First-principles data

According to r²SCAN, a neutral missing Pd atom (v_Pd) (12-fold site) in AlPd₅Ta (P4/mmm) (relative to the pure elements, supercell of 28 atoms) has an E_f of 2.14 eV. According to GGA-PBEsol, a neutral Cu vacancy (14-fold site) in YCu6Ge2 (P4/mmm) (36-atom cell, from the pure elements) has an E_f of 0.98 eV. At the r²SCAN level, neutral antisite vanadium on the Pd sublattice (site 1 of 4) in Hf₂Pd₉V (P4/mmm) (relative to the pure elements, supercell of 24 atoms) (remark: doubtful) shows an E_f of 1.00 eV. At the optB88-vdW level, neutral antisite Sb on the Pd sublattice (Sb_Pd) (next to 3 Mg, 7 Pd and 2 Sb) in MgPd₄Sb (C2/m) (relative to the pure elements, supercell of 36 atoms) (remark: doubtful: it includes the strain energy of another functional's geometry) shows an E_f of 1.44 eV. According to AM05, a neutral missing Cu atom (v_Cu) in Al₂Co₃Cu (P4mm) (relative to the pure elements, supercell of 24 atoms) (remark: doubtful: it includes the strain energy of another functional's geometry) has an E_f of 1.26 eV. At the r2SCAN+SOC level, a neutral missing Ge atom (v_Ge) (5-fold site) in AlCa₂Cu₄Ge₃ (P4̄m2) (relative to the pure elements, supercell of 30 atoms) (remark: doubtful: it includes the strain energy of another functional's geometry) shows an E_f of 2.23 eV. At the GGA-PBEsol level, a neutral Sn vacancy (5-fold site) in Au2CuSn4 (C2/m) (28-atom cell, from the pure elements) shows an E_f of 1.58 eV. At the HSE level, neutral antisite In on the Sc sublattice (In_Sc) (site 1 of 3) in InN₈Sc₆Y (C2/m) (relative to the pure elements, supercell of 32 atoms) (remark: doubtful: it includes the strain energy of another functional's geometry) shows an E_f of 4.70 eV. At the GGA-PBEsol level, neutral antisite Sn on the Au sublattice (Sn_Au) (next to 3 Bi, 2 Cu and 3 Sn) in Au₂BiCu₂Sn₃ (P3m1) (relative to the pure elements, supercell of 32 atoms) shows an E_f of 0.84 eV. At the MACE-MPA-0 (machine-learned potential) level, neutral antisite Ru on the Ni sublattice (Ru_Ni) (next to 11 Ni and 1 Ru) in Ni₈Ru (I4/mmm) (Ni-rich case, periodic cell with 27 atoms) shows an E_f of -0.01 eV. According to PET-MAD-S 1.6 (machine-learned potential), a neutral missing Sc atom (v_Sc) (site 3 of 3) in PS₄Sc₅ (Immm) (relative to the pure elements, supercell of 30 atoms) has an E_f of 2.17 eV. According to GGA-PBEsol, a neutral missing Cs atom (v_Cs) in BiCs₂F₆ (P3̄m1) (relative to the pure elements, supercell of 27 atoms) (remark: doubtful: a missing or small moment may come from starting with too little spin, or none) has an E_f of 4.64 eV. At the r2SCAN+rVV10 level, a neutral missing S atom (v_S) (site 3 of 3) in ordered W₀.₇₅Mo₀.₂₅S₁.₅Se₀.₅ (P6̄m2) (relative to the pure elements, supercell of 36 atoms) shows an E_f of 3.38 eV. According to MACE-MPA-0 (machine-learned potential), a neutral missing C atom (v_C) (site 2 of 2) in C₃OTi₄ (Cmmm) (relative to the pure elements, supercell of 32 atoms) has an E_f of 0.83 eV. According to HSE, the neutral H interstitial (Hᵢ) in Ge₂Ti₂W (P4/mbm) (relative to the pure elements, supercell of 30 atoms) (remark: doubtful: it includes the strain energy of another functional's geometry) has an E_f of -0.33 eV. According to r²SCAN, neutral antisite Ir on the vanadium sublattice (Ir_V) (site 2 of 2) in Ir₃Pt₃V₂ (P6̄m2) (relative to the pure elements, supercell of 24 atoms) has an E_f of 2.68 eV.